[r2SCAN] orthorhombic BeSiN2 (space group Pna21): bulk modulus = 236 GPa
[r2SCAN] monoclinic Mg7Be16N15 (space group C2/m): density = 3.01 g/cm³, cohesive energy = 4.96 eV/atom
[HSE06] orthorhombic Na2BaCuGaSi3 (space group Pmn21): calculated band gap = 0.61 eV
[r2SCAN] rhombohedral Ta2WAu2C2 (space group R3m): net magnetic moment = 0.00 μB/atom
[r2SCAN] orthorhombic CaAl2ThO6 (space group Pmn21): density = 6.69 g/cm³, energy above competing phases = 28 meV/atom, cohesive energy = 6.78 eV/atom
[r2SCAN+rVV10] Zn2In3Sn2N7 (space group P3): volume = 14.3 Å³/atom
[r2SCAN] cubic Be27TeS26 (110) surface (space group F-43m): surface energy = 0.65 J/m2
[r2SCAN] monoclinic NaLiBe3O4 (space group C2/m): electronic permittivity by r2SCAN = 2.55
[r2SCAN+rVV10] trigonal CsAlTaSi2N5 (space group P3m1): density = 3.74 g/cm³, energy above competing phases = 81 meV/atom, cohesive energy = 5.88 eV/atom, states at Fermi level = 0.21 per eV per atom
[r2SCAN] Sc6Ge2VS6 (space group Fm-3m), interstitial He: binding energy of one added He atom = -0.34 eV, volume that one added He atom takes up = 2.5 Å³, change of the cell's net moment with one He atom added = 0.00 μB
[r2SCAN] tetragonal LaZr2Si (space group P42/n): formation energy = -0.40 eV/atom
[r2SCAN+U] Pb2ZnNi3O6 (space group P4/nmm): formation energy = -1.28 eV/atom
[r2SCAN+U] orthorhombic BaNdFeO4 (space group Pnma) (remark: 4f levels left out): calculated band gap = 2.45 eV
[r2SCAN] Li3Ni2Zn8 (space group I-43m): volume = 13.2 Å³/atom
[r2SCAN] cubic Ge3As4O12 (space group I-43d): net magnetic moment = 0.00 μB/atom
[r2SCAN+rVV10] monoclinic Cs2RbCuWSeS4 (space group P21/m): share of the equilibrium shape on its main form of face = 22 %, flatness of the equilibrium shape = 1.2, sphericity of the equilibrium shape = 0.91, formation energy of a 5 nm particle = -0.989 eV per atom
[r2SCAN] ScGa3N4 (space group Pmn21), (210) surface: ionization energy = 5.18 eV
[r2SCAN] tetragonal LaScGe (space group P4/nmm): net magnetic moment = 0.58 μB/atom
[HSE06] triclinic La7Cu6RhO21 (space group P-1): calculated band gap = 0.93 eV
[r2SCAN] monoclinic Tb5ZrN6 (space group C2/m): density = 9.38 g/cm³, energy above competing phases = -11 meV/atom, states at Fermi level = 0.12 per eV per atom
[HSE06+D3] monoclinic BiCuF8 (space group C2/m): volume = 13.7 Å³/atom
[r2SCAN] rhombohedral Na7Bi2Nb5O21 (space group R3): density = 4.93 g/cm³, energy above competing phases = 27 meV/atom, cohesive energy = 5.26 eV/atom
[r2SCAN] monoclinic Lu4Mn4B13C3 (space group Pm): volume = 9.1 Å³/atom
[r2SCAN] Ni3CuZn4 (space group I4/mmm): bulk modulus = 162 GPa
[r2SCAN] monoclinic Ba2BiAlO6 (space group P21/m): formation energy = -2.37 eV/atom
[r2SCAN] Ti3Re2AgCd (space group Cmmm), (010) surface, slab: large: adsorption energy of H by r2SCAN = -0.08 eV
[r2SCAN+DMFT at 600 K, paramagnetic] orthorhombic PdSbO4 (space group Cmmm), double counting: following, kelvin: 600: paramagnet's gap by DMFT = 0.0 eV
[r2SCAN] tetragonal Fe5Al3B2 (space group P4/mbm): largest atomic moment = 1.86 μB, magnetisation = 0.00 T, size of the spin polarisation at Fermi level = 0.00 %
[r2SCAN+rVV10] chalcopyrite LiInTe2 (space group I-42d): density = 4.77 g/cm³, energy above competing phases = -33 meV/atom, cohesive energy = 3.05 eV/atom; vs experimental value: density 4.87 g/cm³ (tetragonal)
[HSE06 with spin-orbit coupling] Pb3Se2S (space group Cmcm): excess of the least direct gap over the band gap by HSE06 with spin-orbit coupling = 0.00 eV, narrowing of HSE06's band gap by spin-orbit coupling = 0.40 eV
[HSE06] pyrochlore Ho2V2O7 (remark: 4f levels left out): calculated least direct gap = 2.31 eV
[r2SCAN] cubic Be13Sb (space group Fm-3c): shear modulus = 80 GPa, Young's modulus = 190 GPa